Computed values

Q: What does r²SCAN give for Ba16InGa7Nb8O48 (Fm-3m, #225)?
A: The magnetic moment is 0.00 μB per atom.